{"formula": "Mo3TiS7Se", "sg": "Pm, #6", "case": "neutral S vacancy (site 3 of 7), 24-atom simulation cell, with respect to the elemental phases", "xc": "HSE06+D3(BJ)", "remark": "doubtful: it includes the strain energy of another functional's geometry", "formation energy [eV]": 2.9}